Computed values

| Crystal | Symmetry | lab value | Theory | net magnetization [μ_B/atom] |
|---|---|---|---|---|
| monoclinic Cd2MnI5Cl | Cm, monoclinic | - | optB86b-vdW | 0.56 |
| MnGaGe | P4/nmm | saturation moment per atom = 0.553 μB (Cu2Sb type) | optB88-vdW | 0.60 |